formula, system, theory, remark, piezoelectric constant e31 [C/m²], piezoelectric constant e32 [C/m²], piezoelectric constant e15 [C/m²], piezoelectric constant e24 [C/m²]
"Gd–Ti co-doped polar o-phase Hf0.5Zr0.5O2 (Pca2_1) with Gd on 6.25% and Ti on 3.12% of cation sites, compensated by vacancies on 1.56% of O sites", "stress-free, one quasi-random Zr15Hf14Gd2TiO63 cell, single domain, axis 1 the long one and 3 along the polarization as counted from fluorite", r2SCAN+rVV10, not checked against measurements, -1.42, -1.45, -0.16, 0.74
"Y/V co-substituted Pca2₁ Hf0.5Zr0.5O2 (Y on 9.38% of cation sites, V on 9.38% of cation sites)", "stress-free, one quasi-random Hf13Zr13Y3V3O64 cell, single domain, axis 1 the long one and 3 along the polarization as counted from fluorite", HSE06, not checked against measurements; the polar phase is strongly distorted, -2.55, -1.90, -0.65, 0.69